[r2SCAN+rVV10] C9H9ClN2O2 (P-1): single-crystal elastic constant C44 = 7.9 GPa, single-crystal elastic constant C55 = 4.1 GPa, single-crystal elastic constant C66 = 4.5 GPa, single-crystal elastic constant C14 = 0.1 GPa, single-crystal elastic constant C15 = 1.3 GPa, single-crystal elastic constant C16 = 0.2 GPa